formula  symmetry  case  functional  remark  result
BaZnBiSb  C2/m  -  HSE03  -  density of states within about 0.4 eV of the Fermi level 0.172 states/eV per atom
Mg6PtGa2  P31m  lead on the magnesium site (Pb_{Mg}) (13-fold site), on 1 of 36 sublattice sites  BLYP  -  density of states within about 0.4 eV of the Fermi level 0.361 states/eV per atom
Ir5ZnAl4  P4/mmm  Ge substituting for Al (8-fold site), 1 in 16  r2SCAN  -  density of states within about 0.4 eV of the Fermi level 0.201 states/eV per atom
SrMgAg5  I-4m2  neutral interstitial hydrogen atom (H_{i}), 28-site supercell  HSE06  -  density of states within about 0.4 eV of the Fermi level 0.302 states/eV per atom
SrMgPt2Zn  I-4m2  -  optB88-vdW  -  density of states within about 0.4 eV of the Fermi level 0.352 states/eV per atom
YPdGa2Al4  P4/mmm  neutral gallium interstitial (Ga_{i}), 32-site supercell  HSE06  -  density of states within about 0.4 eV of the Fermi level 0.187 states/eV per atom
Y4Ir4Ga  C2/m  neutral iridium interstitial (Ir_{i}), 27-site supercell  TM  -  density of states within about 0.4 eV of the Fermi level 0.575 states/eV per atom
full-Heusler FeCo2Ga  -  hafnium on the gallium site (Hf_{Ga}), on 1 of 8 sublattice sites  r2SCAN  -  density of states within about 0.4 eV of the Fermi level 0.427 states/eV per atom; spin polarisation near the Fermi level -13.02 %; net spin moment of the cell 41.56 μB; largest spin moment on one atom 3.022 μB
Y2CrAgC  P4/mmm  -  r²SCAN+rVV10  -  density of states within about 0.4 eV of the Fermi level 0.414 states/eV per atom; spin polarisation near the Fermi level -4.84 %; largest spin moment on one atom 2.466 μB
SrCoRuGe2  I-4m2  neutral ruthenium interstitial (Ru_{i}), 25-site supercell  r2SCAN  -  density of states within about 0.4 eV of the Fermi level 0.566 states/eV per atom
ZrTi2NiSi4  Pm  W substituting for Zr, 1 in 4  PBEsol  doubtful: the average over energy may be far from the value at the Fermi level itself, and can even change the other way  density of states within about 0.4 eV of the Fermi level 0.542 states/eV per atom
Ba4Se2IBr  P2/m  -  rev-vdW-DF2  -  density of states within about 0.4 eV of the Fermi level 0.490 states/eV per atom
Cu2GeS3  Cm  palladium on the germanium site (Pd_{Ge}), on 1 of 5 sublattice sites  LDA  -  density of states within about 0.4 eV of the Fermi level 0.308 states/eV per atom
Ca2MgAu4Ga3  P-4m2  -  r2SCAN  -  density of states within about 0.4 eV of the Fermi level 0.423 states/eV per atom
Mg10LaPd2  P-1  neutral Pd vacancy, 26-atom cell  PBEsol  doubtful: it relaxed to a cell whose proportions differ from the given one's by over 8%  density of states within about 0.4 eV of the Fermi level 0.556 states/eV per atom
Co2AgCu3  P3m1  -  HSE06  doubtful: the cells may be in different spin or electronic states, so their differences needn't come from the stated change  density of states within about 0.4 eV of the Fermi level 0.357 states/eV per atom; spin polarisation near the Fermi level -35.61 %; largest spin moment on one atom 2.155 μB
hexagonal VB2  -  -  r2SCAN  -  density of states within about 0.4 eV of the Fermi level 0.372 states/eV per atom
Pt5PdSe12  C2/m  -  r²SCAN+D3(BJ)  doubtful: the average over energy may be far from the value at the Fermi level itself, and can even change the other way  density of states within about 0.4 eV of the Fermi level 0.190 states/eV per atom
Pt2PdGe  Fmmm  neutral missing platinum atom (v_{Pt}) (13-fold site), 32-site supercell  v2-sregTM  -  density of states within about 0.4 eV of the Fermi level 0.389 states/eV per atom
Cr8Ru  I4/mmm  -  HSE06  -  density of states within about 0.4 eV of the Fermi level 0.574 states/eV per atom
YAu2Al4Si  P4/nmm  -  v2-sregTM  -  density of states within about 0.4 eV of the Fermi level 0.228 states/eV per atom
YB6  Pm-3m  tin on the yttrium site (Sn_{Y}), on 1 of 8 sublattice sites  r²SCAN+SOC  -  density of states within about 0.4 eV of the Fermi level 0.123 states/eV per atom
ordered Hf0.5Zr0.5V2  F-43m  tungsten on the hafnium site (W_{Hf}), on 1 of 4 sublattice sites  HSE06  -  density of states within about 0.4 eV of the Fermi level 1.393 states/eV per atom
Tl2Fe3S4  Ibam  -  HSE03  -  density of states within about 0.4 eV of the Fermi level 0.412 states/eV per atom
B2 RuSi  -  lithium on the ruthenium site (Li_{Ru}), on 1 of 16 sublattice sites  HSE03  -  density of states within about 0.4 eV of the Fermi level 0.166 states/eV per atom
LiTcF6  Fm-3m  neutral H interstitial, 32-atom cell  r2SCAN  -  density of states within about 0.4 eV of the Fermi level 0.977 states/eV per atom
La2HfRh4Ge3  P-4m2  neutral antisite hafnium on the rhodium sublattice (Hf_{Rh}) (site 2 of 3), 30-site supercell  r²SCAN+SOC  -  density of states within about 0.4 eV of the Fermi level 0.607 states/eV per atom
MgYbGa4  P-6m2  -  PBEsol  doubtful  density of states within about 0.4 eV of the Fermi level 1.174 states/eV per atom
beta′-Mg9Si5  -  gallium on the silicon site (Ga_{Si}) (site 2 of 3), on 1 of 10 sublattice sites  optPBE-vdW  -  density of states within about 0.4 eV of the Fermi level 0.216 states/eV per atom
TiMn2Sb  Fm-3m  -  r²SCAN+rVV10  doubtful  density of states within about 0.4 eV of the Fermi level 0.388 states/eV per atom; spin polarisation near the Fermi level -33.76 %; largest spin moment on one atom 3.424 μB
Au3Ag  P63/mmc  neutral missing gold atom (v_{Au}), 24-site supercell  PBEsol  -  density of states within about 0.4 eV of the Fermi level 0.266 states/eV per atom
Pd13Sn2  P-1  neutral missing palladium atom (v_{Pd}) (site 3 of 7), 30-site supercell  r2SCAN  -  density of states within about 0.4 eV of the Fermi level 0.910 states/eV per atom